Br7STa3 in Cm, at T = 300 K / r²SCAN+rVV10 / cubic forces at classical thermal displacements percent of harmonic 15 / four phonon percent of heat carrying phonons scattering 4 / tunnelling percent of conductivity 1
Fe3(BO3)F3 in P63/m, at 600 K / r²SCAN+U / cubic forces at classical thermal displacements percent of harmonic 25 / four phonon percent of heat carrying phonons scattering 15 / tunnelling percent of conductivity 23
Ga4MgMnSe8 in P-4, at T = 600 K / r²SCAN+rVV10 / cubic forces at classical thermal displacements percent of harmonic 25 / four phonon percent of heat carrying phonons scattering 15 / tunnelling percent of conductivity 5
HfO4Sr2 in P42/ncm, at T = 300 K / DFT-r2SCAN / cubic forces at classical thermal displacements percent of harmonic 15 / four phonon percent of heat carrying phonons scattering 11 / tunnelling percent of conductivity 28
cesium diuranate (Cs2U2O7) in C2/m, at T = 300 K / DFT-r2SCAN / cubic forces at classical thermal displacements percent of harmonic 16 / four phonon percent of heat carrying phonons scattering 24 / tunnelling percent of conductivity 20
Ba3P3Sn in P21/c, at T = 300 K / r²SCAN+rVV10 / cubic forces at classical thermal displacements percent of harmonic 21 / four phonon percent of heat carrying phonons scattering 11 / tunnelling percent of conductivity 23
Ba3O6Sc2 in I4/mmm, at T = 600 K / DFT-r2SCAN / cubic forces at classical thermal displacements percent of harmonic 21 / four phonon percent of heat carrying phonons scattering 17 / tunnelling percent of conductivity 20
O6RhRuSr in P312, at T = 300 K / DFT-r2SCAN / cubic forces at classical thermal displacements percent of harmonic 17 / four phonon percent of heat carrying phonons scattering 6 / tunnelling percent of conductivity 5
Ca6N2Te3 in R-3c, at T = 300 K / r²SCAN+rVV10 / cubic forces at classical thermal displacements percent of harmonic 16 / four phonon percent of heat carrying phonons scattering 5 / tunnelling percent of conductivity 10
perovskite CaNbO3, at T = 600 K / DFT-r2SCAN / cubic forces at classical thermal displacements percent of harmonic 22 / four phonon percent of heat carrying phonons scattering 14 / tunnelling percent of conductivity 22
nordenskiöldine (B2CaO6Sn), at T = 600 K / DFT-r2SCAN / cubic forces at classical thermal displacements percent of harmonic 19 / four phonon percent of heat carrying phonons scattering 9 / tunnelling percent of conductivity 8
Ba3Mn2O9Sc in P63/mmc, at T = 300 K / r²SCAN+U / cubic forces at classical thermal displacements percent of harmonic 17 / four phonon percent of heat carrying phonons scattering 5 / tunnelling percent of conductivity 9